Computed values

1. Cu₁₁Hg₆CdSn₅BTe₂₄ [No. 1]: HSEsol net magnetization 0.0 Bohr magnetons per atom